First-principles data

Compound & Space group & Case & Theory & Mean in-plane stress (negative in compression) [GPa] \\
\hline
Ag3CuAl8 & C222 & +0.8% biaxial strain in the (001) plane & DFT (r2SCAN) & 1.114 \\